Calculated properties

| formula | space group | theory | energy relative to the R3m structure [meV/atom] |
|---|---|---|---|
| 2H-SiC | P63mc | LDA | 5.19 |